[r²SCAN+D3(BJ)-ATM] Ca2RhPt3 in R-3m, neutral Vac_Pt, 24-atom cell, chemical potentials of the pure elements: E_f = 2.72 eV
[HSE06] Pb4Sn2S5Se in Pm, P substituting for S (site 1 of 5), 1 in 20: computed widest band gap in the vicinity of the Fermi level = 0.348 eV, computed HOMO-LUMO energy gap ΔE_HL = 0.000 eV
[PBEsol] Zr3Rh2PdAl3 in P-62m: bulk elastic modulus = 156 GPa
[r²SCAN] RbNaCdO2 in C2/c, (001) face, slab thickness = 9.6 Å: computed electronic band gap = 1.72 eV
[HISS] CaPd3Au in Imma, neutral Vac_Pd (next to 2 Au, 1 Ca and 6 Pd), supercell of 30 atoms: near-Fermi-level density of states (DOS, window half-width ≈ 0.4 eV) = 0.297 states/eV per atom
[vdW-DF3-opt2] Nb5As4 in I4/m: near-Fermi-level density of states (DOS, window half-width ≈ 0.4 eV) = 0.451 states/eV per atom
[revTPSS] Mo2SnS6 in P3m1, neutral Sn-on-S antisite (site 4 of 6), 36-atom cell: computed HOMO-LUMO energy gap ΔE_HL = 0.087 eV
[r²SCAN] Cs2MnF2Cl4 in I4/mmm, (100) face, slab thickness = 13.8 Å: surface energy σ = 0.12 J/m²
[LDA] NiTi in Pnma: near-Fermi-level density of states (DOS, window half-width ≈ 0.2 eV) = 1.022 states/eV per atom
[HISS] KInSbH in R3m: computed min. direct gap = 1.747 eV
[HSE06] stannic oxide in Pnma, neutral H_i, 48-site supercell, μ_O at the O-rich limit (remark: doubtful: it includes the strain energy of another functional's geometry): E_f = -0.02 eV
[r²SCAN+rVV10] SbSe in C2/m (remark: doubtful: it includes the strain energy of another functional's geometry): ΔH_f = -0.15 eV/atom
[r²SCAN] CaAg5In in I-4m2, neutral He_i, 28-atom cell, chemical potentials of the pure elements: E_f = 1.62 eV
[LDA] CaNi2Ga in C2/m, Ti_Ca (20-fold site), 1-in-9 replacement: near-Fermi-level density of states (DOS, window half-width ≈ 0.4 eV) = 0.644 states/eV per atom, total spin magnetic moment of the cell = 0.000 μ_B, largest on-site spin moment = 0.000 μ_B
[r²SCAN] Ba6AlIn3O12 in Amm2: V/N = 16.7 A^3/atom
[LDA] Ga4TeS3 in P3m1, Bi_Te, 1-in-4 replacement: computed HOMO-LUMO energy gap ΔE_HL = 0.000 eV
[HSE06] Ag14SnGe in Amm2, neutral O interstitial, 32-atom cell, from the pure elements (remark: doubtful: it includes the strain energy of another functional's geometry): E_f = -0.09 eV
[r²SCAN+rVV10] Mg2Rh2Al in P4/mbm, Pb_Mg, 1-in-12 replacement: near-Fermi-level density of states (DOS, window half-width ≈ 0.4 eV) = 0.290 states/eV per atom
[HSEsol] YNi2CuGa4 in R-3m, (11-20) face, slab thickness = 6.1 Å: vacuum work function = 4.43 eV
[PBEsol] Sr2ZnAsBi in P21/m, neutral Zn-on-Bi antisite, 30-atom cell (remark: doubtful: it relaxed to a cell whose proportions differ from the given one's by over 8%): total spin magnetic moment of the cell = 0.683 μ_B, largest on-site spin moment = 0.040 μ_B
[LDA] PtPd6Au2 in C2/m, (100) face, slab thickness = 16.7 Å: vacuum work function = 5.25 eV
[HSE06] Chevrel-phase Mo3S4: computed widest band gap in the vicinity of the Fermi level = 0.597 eV, computed HOMO-LUMO energy gap ΔE_HL = 0.000 eV; vs observed: band gap = 0 eV (Mo6PbS8 type, a metal, no gap)
[PBEsol] Bi2Pd in Fm-3m: ΔH_f = -0.27 eV/atom
[HSEsol] Ir4Ni4Pd in I4/mmm: total magnetic moment per atom = 0.69 μB/atom